Relaxed structures from a DFT study of MoO2F2 adsorbed on Mo(110) precovered with 14.3 Al per nm²

They can include metastable forms and reference structures, such as a clean host or a free molecule. Learned potentials proposed many of the starting structures, and made any amorphous part.

A slab (Al16F2Mo65O2, net moment 1 μB), relaxed in rev-vdW-DF2 with the first 32 atoms held:
85
Lattice="10.9074 0 0 -3.6358 10.2836 0 0 0 25" pbc="T T F"
Mo 0 0 6
Mo 2.727 0 6
Mo 5.454 0 6
Mo 8.181 0 6
Mo -0.909 2.571 6
Mo 1.818 2.571 6
Mo 4.545 2.571 6
Mo 7.272 2.571 6
Mo -1.818 5.142 6
Mo 0.909 5.142 6
Mo 3.636 5.142 6
Mo 6.363 5.142 6
Mo -2.727 7.713 6
Mo 0 7.713 6
Mo 2.727 7.713 6
Mo 5.454 7.713 6
Mo 0.909 1.285 8.226
Mo 3.636 1.285 8.226
Mo 6.363 1.285 8.226
Mo 9.089 1.285 8.226
Mo 0 3.856 8.226
Mo 2.727 3.856 8.226
Mo 5.454 3.856 8.226
Mo 8.181 3.856 8.226
Mo -0.909 6.427 8.226
Mo 1.818 6.427 8.226
Mo 4.545 6.427 8.226
Mo 7.272 6.427 8.226
Mo -1.818 8.998 8.226
Mo 0.909 8.998 8.226
Mo 3.636 8.998 8.226
Mo 6.363 8.998 8.226
Mo 0 0.005 10.444
Mo -0.91 2.574 10.431
Mo 7.264 2.571 10.441
Mo 0.906 5.14 10.436
Mo 3.625 5.145 10.448
Mo 6.341 5.164 10.44
Mo 9.073 5.151 10.424
Mo 0.002 7.719 10.45
Mo 8.159 7.725 10.438
Mo 8.179 0.005 10.472
Mo 1.828 2.562 10.453
Mo 4.551 2.553 10.46
Mo 2.723 7.712 10.487
Mo 5.436 7.727 10.475
Mo -0.888 10.278 10.472
Mo 1.826 10.276 10.496
Mo 9.111 1.325 12.639
Mo 2.723 3.818 12.644
Mo -0.007 3.854 12.637
Mo 5.438 3.872 12.595
Mo 8.166 3.887 12.607
Mo -0.948 6.426 12.601
Mo -1.832 9.005 12.61
Mo 3.684 1.248 12.743
Mo 0.938 1.292 12.654
Mo 6.411 1.31 12.72
Mo 1.772 6.375 12.656
Mo 4.53 6.426 12.729
Mo 7.249 6.444 12.667
Mo 6.361 9.027 12.701
Mo 0.92 8.94 12.766
Mo 3.644 8.998 12.766
Al 3.976 4.836 14.842
Al -1.455 4.868 14.815
Al 6.694 4.886 14.811
Al 2.922 7.361 14.781
Al -2.368 7.466 14.81
Al 2.085 10.183 14.847
Al 4.98 10.212 14.849
Al 2.341 2.184 14.946
Al -0.402 2.331 14.9
Al 5.096 2.504 14.875
Al 7.814 2.47 14.907
Al 1.282 4.706 14.916
Al 0.239 7.173 14.918
Al 5.781 7.521 14.876
Al -0.627 9.764 14.909
Al -3.23 10.048 14.876
O 2.995 7.542 16.555
F 5.651 7.697 16.622
O 2.292 10.198 16.648
Mo 3.806 9.166 16.916
F 4.761 9.741 18.407

A slab (Al16F2Mo65O2, net moment 1.5 μB), relaxed in rev-vdW-DF2 with the first 32 atoms held:
85
Lattice="10.9074 0 0 -3.6358 10.2836 0 0 0 25" pbc="T T F"
Mo 0 0 6
Mo 2.727 0 6
Mo 5.454 0 6
Mo 8.181 0 6
Mo -0.909 2.571 6
Mo 1.818 2.571 6
Mo 4.545 2.571 6
Mo 7.272 2.571 6
Mo -1.818 5.142 6
Mo 0.909 5.142 6
Mo 3.636 5.142 6
Mo 6.363 5.142 6
Mo -2.727 7.713 6
Mo 0 7.713 6
Mo 2.727 7.713 6
Mo 5.454 7.713 6
Mo 0.909 1.285 8.226
Mo 3.636 1.285 8.226
Mo 6.363 1.285 8.226
Mo 9.089 1.285 8.226
Mo 0 3.856 8.226
Mo 2.727 3.856 8.226
Mo 5.454 3.856 8.226
Mo 8.181 3.856 8.226
Mo -0.909 6.427 8.226
Mo 1.818 6.427 8.226
Mo 4.545 6.427 8.226
Mo 7.272 6.427 8.226
Mo -1.818 8.998 8.226
Mo 0.909 8.998 8.226
Mo 3.636 8.998 8.226
Mo 6.363 8.998 8.226
Mo 4.54 2.572 10.435
Mo 7.28 2.576 10.434
Mo 9.999 2.564 10.447
Mo 3.612 5.138 10.444
Mo 6.358 5.146 10.436
Mo 9.079 5.148 10.448
Mo 5.452 7.712 10.443
Mo 5.449 0.002 10.454
Mo 1.816 2.575 10.453
Mo 0.889 5.159 10.453
Mo -2.728 7.715 10.476
Mo -0.008 7.723 10.48
Mo 2.709 7.723 10.45
Mo -3.629 10.277 10.471
Mo -0.902 10.282 10.483
Mo 4.559 10.276 10.451
Mo 6.391 1.317 12.607
Mo 8.184 3.844 12.64
Mo -0.015 3.884 12.621
Mo 5.445 3.87 12.629
Mo 4.484 6.418 12.612
Mo 3.654 9.014 12.639
Mo 0.937 1.304 12.682
Mo 3.651 1.305 12.702
Mo 9.127 1.262 12.671
Mo 2.711 3.857 12.661
Mo 1.773 6.424 12.672
Mo 7.231 6.397 12.668
Mo -0.947 6.454 12.718
Mo -1.785 9.008 12.743
Mo 0.947 9.015 12.743
Mo 6.383 8.957 12.711
Al -0.45 2.392 14.83
Al 5.035 2.354 14.827
Al -2.583 7.418 14.85
Al 2.974 7.498 14.812
Al -3.272 10.109 14.804
Al 7.755 2.199 14.872
Al 6.753 4.75 14.902
Al 1.275 4.79 14.899
Al -1.437 4.865 14.868
Al 4.01 4.883 14.856
Al 5.615 7.23 14.867
Al 0.242 7.385 14.919
Al 5.017 9.863 14.939
Al 2.487 10.177 14.903
Al 2.256 2.175 14.989
Al -0.067 10.1 15.038
O -0.32 8.617 16.171
O 2.557 0.798 16.273
F 8.231 7.428 16.665
Mo -2.004 9.456 16.928
F -3.071 9.526 18.459

A slab (Al16F2Mo65O2, net moment 0.9 μB), relaxed in rev-vdW-DF2 with the first 32 atoms held:
85
Lattice="10.9074 0 0 -3.6358 10.2836 0 0 0 25" pbc="T T F"
Mo 0 0 6
Mo 2.727 0 6
Mo 5.454 0 6
Mo 8.181 0 6
Mo -0.909 2.571 6
Mo 1.818 2.571 6
Mo 4.545 2.571 6
Mo 7.272 2.571 6
Mo -1.818 5.142 6
Mo 0.909 5.142 6
Mo 3.636 5.142 6
Mo 6.363 5.142 6
Mo -2.727 7.713 6
Mo 0 7.713 6
Mo 2.727 7.713 6
Mo 5.454 7.713 6
Mo 0.909 1.285 8.226
Mo 3.636 1.285 8.226
Mo 6.363 1.285 8.226
Mo 9.089 1.285 8.226
Mo 0 3.856 8.226
Mo 2.727 3.856 8.226
Mo 5.454 3.856 8.226
Mo 8.181 3.856 8.226
Mo -0.909 6.427 8.226
Mo 1.818 6.427 8.226
Mo 4.545 6.427 8.226
Mo 7.272 6.427 8.226
Mo -1.818 8.998 8.226
Mo 0.909 8.998 8.226
Mo 3.636 8.998 8.226
Mo 6.363 8.998 8.226
Mo 2.72 0.01 10.448
Mo 1.819 2.577 10.434
Mo 9.995 2.567 10.448
Mo 3.63 5.14 10.431
Mo 6.357 5.14 10.444
Mo 0.894 5.155 10.422
Mo 9.069 5.158 10.436
Mo -0.027 7.729 10.44
Mo 2.724 7.72 10.441
Mo 0 0.005 10.486
Mo 5.474 0 10.461
Mo 4.558 2.564 10.452
Mo 7.285 2.552 10.471
Mo 5.448 7.713 10.473
Mo 8.158 7.729 10.478
Mo 4.56 10.275 10.504
Mo 3.671 1.305 12.641
Mo 0.944 1.353 12.643
Mo -0.014 3.903 12.598
Mo 2.726 3.863 12.64
Mo 8.173 3.868 12.612
Mo 1.778 6.434 12.607
Mo 4.505 6.389 12.63
Mo 0.895 9.011 12.6
Mo 6.42 1.251 12.744
Mo 5.459 3.827 12.652
Mo 7.242 6.412 12.696
Mo -0.938 6.452 12.656
Mo 3.633 8.945 12.729
Mo -1.813 9.027 12.727
Mo 9.151 1.297 12.768
Mo 6.377 8.983 12.808
Al -1.48 4.927 14.819
Al 1.286 4.895 14.818
Al 5.618 7.279 14.839
Al -2.472 7.491 14.845
Al 0.315 7.49 14.81
Al -0.487 10.078 14.848
Al -3.225 10.261 14.795
Al 5.073 2.211 14.937
Al 2.339 2.355 14.914
Al 7.841 2.464 14.902
Al -0.341 2.56 14.896
Al 4.032 4.755 14.902
Al 6.726 4.829 14.883
Al 2.967 7.236 14.91
Al 2.09 9.797 14.885
Al 4.781 10.044 14.866
F 8.133 7.679 16.61
O 4.893 9.848 16.634
F -3.364 10.164 16.571
Mo 6.151 8.522 17.059
O 5.625 7.481 18.27

A slab (Al16F2Mo65O2, net moment 1.7 μB), relaxed in rev-vdW-DF2 with the first 32 atoms held:
85
Lattice="10.9074 0 0 -3.6358 10.2836 0 0 0 25" pbc="T T F"
Mo 0 0 6
Mo 2.727 0 6
Mo 5.454 0 6
Mo 8.181 0 6
Mo -0.909 2.571 6
Mo 1.818 2.571 6
Mo 4.545 2.571 6
Mo 7.272 2.571 6
Mo -1.818 5.142 6
Mo 0.909 5.142 6
Mo 3.636 5.142 6
Mo 6.363 5.142 6
Mo -2.727 7.713 6
Mo 0 7.713 6
Mo 2.727 7.713 6
Mo 5.454 7.713 6
Mo 0.909 1.285 8.226
Mo 3.636 1.285 8.226
Mo 6.363 1.285 8.226
Mo 9.089 1.285 8.226
Mo 0 3.856 8.226
Mo 2.727 3.856 8.226
Mo 5.454 3.856 8.226
Mo 8.181 3.856 8.226
Mo -0.909 6.427 8.226
Mo 1.818 6.427 8.226
Mo 4.545 6.427 8.226
Mo 7.272 6.427 8.226
Mo -1.818 8.998 8.226
Mo 0.909 8.998 8.226
Mo 3.636 8.998 8.226
Mo 6.363 8.998 8.226
Mo 2.718 -0.001 10.437
Mo 5.435 0.021 10.434
Mo 8.16 0.012 10.422
Mo -0.905 2.578 10.45
Mo -2.717 7.706 10.447
Mo 2.716 7.712 10.439
Mo 5.451 7.718 10.431
Mo 7.263 10.279 10.433
Mo 1.813 2.572 10.472
Mo 4.539 2.585 10.473
Mo 7.259 2.593 10.46
Mo -1.799 5.136 10.476
Mo 0.915 5.136 10.494
Mo 3.64 5.145 10.476
Mo 6.361 5.147 10.454
Mo 0.005 7.698 10.458
Mo 0.864 1.236 12.633
Mo 9.045 1.284 12.605
Mo 8.192 3.876 12.648
Mo 7.273 6.432 12.639
Mo 4.544 6.474 12.632
Mo -1.822 8.966 12.645
Mo 0.894 9.012 12.595
Mo 3.612 9.034 12.597
Mo 6.344 8.986 12.643
Mo 3.595 1.275 12.684
Mo 6.329 1.309 12.673
Mo 2.761 3.85 12.737
Mo -0.869 6.388 12.732
Mo 1.856 6.425 12.743
Mo 0.038 3.807 12.781
Mo 5.467 3.885 12.756
Al 1.939 2.217 14.815
Al 4.767 2.304 14.841
Al 7.582 2.325 14.821
Al 0.485 7.603 14.826
Al 2.135 10.042 14.826
Al 4.894 10.02 14.822
Al -0.7 2.087 14.87
Al 4.26 5.135 14.896
Al -2.265 7.351 14.881
Al 5.905 7.439 14.9
Al 3.215 7.646 14.858
Al -3.261 9.899 14.889
Al -0.572 10.019 14.864
Al -1.292 4.762 14.991
Al 1.505 4.965 14.996
Al 6.943 4.956 14.953
O 2.942 4.955 16.23
F 0.151 4.995 16.258
O 4.575 2.53 16.641
Mo 2.892 3.146 17.01
F 1.831 2.466 18.399

A slab (Al16F2Mo65O2, net moment 0.9 μB), relaxed in rev-vdW-DF2 with the first 32 atoms held:
85
Lattice="10.9074 0 0 -3.6358 10.2836 0 0 0 25" pbc="T T F"
Mo 0 0 6
Mo 2.727 0 6
Mo 5.454 0 6
Mo 8.181 0 6
Mo -0.909 2.571 6
Mo 1.818 2.571 6
Mo 4.545 2.571 6
Mo 7.272 2.571 6
Mo -1.818 5.142 6
Mo 0.909 5.142 6
Mo 3.636 5.142 6
Mo 6.363 5.142 6
Mo -2.727 7.713 6
Mo 0 7.713 6
Mo 2.727 7.713 6
Mo 5.454 7.713 6
Mo 0.909 1.285 8.226
Mo 3.636 1.285 8.226
Mo 6.363 1.285 8.226
Mo 9.089 1.285 8.226
Mo 0 3.856 8.226
Mo 2.727 3.856 8.226
Mo 5.454 3.856 8.226
Mo 8.181 3.856 8.226
Mo -0.909 6.427 8.226
Mo 1.818 6.427 8.226
Mo 4.545 6.427 8.226
Mo 7.272 6.427 8.226
Mo -1.818 8.998 8.226
Mo 0.909 8.998 8.226
Mo 3.636 8.998 8.226
Mo 6.363 8.998 8.226
Mo 2.727 0.007 10.443
Mo 1.819 2.577 10.43
Mo 4.554 2.563 10.449
Mo 9.99 2.571 10.44
Mo 3.631 5.14 10.435
Mo 6.351 5.144 10.448
Mo 0.89 5.152 10.424
Mo 9.066 5.163 10.441
Mo -0.023 7.726 10.438
Mo 2.732 7.719 10.449
Mo 0 0.005 10.474
Mo 7.279 2.553 10.459
Mo 5.449 7.711 10.486
Mo 8.161 7.729 10.481
Mo 1.841 10.277 10.468
Mo 4.56 10.271 10.502
Mo 0.927 1.336 12.626
Mo 3.663 1.294 12.643
Mo 5.448 3.818 12.643
Mo -0.02 3.886 12.609
Mo 2.72 3.856 12.642
Mo 8.162 3.865 12.6
Mo 1.767 6.426 12.596
Mo 4.496 6.372 12.647
Mo 0.902 9.005 12.609
Mo 6.409 1.246 12.732
Mo 9.136 1.307 12.718
Mo -0.944 6.444 12.668
Mo 7.245 6.413 12.727
Mo -1.805 9.03 12.71
Mo 3.651 8.94 12.767
Mo 6.389 8.987 12.81
Al -1.502 4.901 14.814
Al 1.261 4.88 14.817
Al 5.615 7.338 14.8
Al 0.317 7.481 14.81
Al -3.152 10.273 14.845
Al 5.045 2.187 14.931
Al 2.304 2.331 14.897
Al -0.39 2.488 14.909
Al 7.797 2.474 14.869
Al 4.013 4.723 14.92
Al 6.695 4.827 14.858
Al 2.924 7.179 14.888
Al -2.435 7.524 14.868
Al 2.131 9.787 14.9
Al -0.469 10.065 14.878
Al 4.89 10.145 14.856
F 5.522 7.585 16.564
O -2.744 7.854 16.591
F 4.998 10.089 16.653
Mo 6.949 9.204 17.069
O -3.378 10.211 18.283

A slab (Al16F2Mo65O2, net moment 1.4 μB), relaxed in rev-vdW-DF2 with the first 32 atoms held:
85
Lattice="10.9074 0 0 -3.6358 10.2836 0 0 0 25" pbc="T T F"
Mo 0 0 6
Mo 2.727 0 6
Mo 5.454 0 6
Mo 8.181 0 6
Mo -0.909 2.571 6
Mo 1.818 2.571 6
Mo 4.545 2.571 6
Mo 7.272 2.571 6
Mo -1.818 5.142 6
Mo 0.909 5.142 6
Mo 3.636 5.142 6
Mo 6.363 5.142 6
Mo -2.727 7.713 6
Mo 0 7.713 6
Mo 2.727 7.713 6
Mo 5.454 7.713 6
Mo 0.909 1.285 8.226
Mo 3.636 1.285 8.226
Mo 6.363 1.285 8.226
Mo 9.089 1.285 8.226
Mo 0 3.856 8.226
Mo 2.727 3.856 8.226
Mo 5.454 3.856 8.226
Mo 8.181 3.856 8.226
Mo -0.909 6.427 8.226
Mo 1.818 6.427 8.226
Mo 4.545 6.427 8.226
Mo 7.272 6.427 8.226
Mo -1.818 8.998 8.226
Mo 0.909 8.998 8.226
Mo 3.636 8.998 8.226
Mo 6.363 8.998 8.226
Mo 5.448 0.001 10.45
Mo 4.539 2.57 10.443
Mo 7.278 2.577 10.444
Mo 3.619 5.137 10.446
Mo 6.354 5.142 10.438
Mo 9.076 5.146 10.443
Mo 0.898 5.157 10.446
Mo 5.455 7.718 10.446
Mo 2.729 0 10.482
Mo 8.196 -0.001 10.455
Mo 1.813 2.575 10.453
Mo 9.997 2.565 10.451
Mo -0.002 7.721 10.47
Mo 2.713 7.719 10.451
Mo 8.172 7.718 10.466
Mo -3.635 10.28 10.472
Mo 6.369 1.312 12.617
Mo -0.011 3.903 12.603
Mo 4.507 6.434 12.621
Mo 3.645 9.019 12.611
Mo 0.929 1.306 12.693
Mo 3.634 1.289 12.685
Mo 9.117 1.262 12.685
Mo 8.193 3.847 12.667
Mo 2.716 3.856 12.662
Mo 5.44 3.855 12.656
Mo 1.79 6.421 12.68
Mo 7.237 6.398 12.653
Mo -0.946 6.456 12.675
Mo -1.789 9.005 12.711
Mo 0.937 9.006 12.745
Mo 6.4 8.97 12.745
Al -0.476 2.468 14.786
Al 4.027 4.919 14.844
Al -2.579 7.427 14.832
Al 3.028 7.532 14.791
Al 7.709 2.176 14.876
Al 4.945 2.321 14.861
Al 1.305 4.703 14.929
Al 6.777 4.76 14.913
Al -1.406 4.952 14.894
Al 0.281 7.24 14.914
Al 5.684 7.239 14.903
Al 4.992 9.843 14.893
Al -3.107 10.176 14.899
Al 2.448 10.171 14.892
Al 2.24 2.099 15.015
Al -0.102 9.962 15.035
O 2.157 0.401 16.021
O -0.169 8.451 16.244
F 7.092 9.967 16.598
Mo -1.971 8.808 16.912
F -2.757 7.989 18.392
